Simulation summary

cubic CrMnRhGe [F-43m, #216] | r2SCAN | V/N: 14 Å³/atom
spinel CuFeRh4S8 [F-43m] | r2SCAN | magnetization M: 0.0 μ_B/atom